## InGaZnO4 in the amorphous phase, O atom (bonded to 1 In, 1 Ga and 2 Zn; 3.22 Å from the defect) at an O vacancy (charge 0; the missing O was bonded to 2 In and 2 Ga; nearest metals In at 1.6 Å, Ga at 2.0 Å, Ga at 2.4 Å, In at 2.6 Å and Zn at 2.9 Å)
r2SCAN meta-GGA results
remark: such values missed their lab check; a learned potential made the glass
¹⁷O quadrupole coupling constant (C_Q): 2.34 MHz
quadrupole asymmetry parameter η: 0.69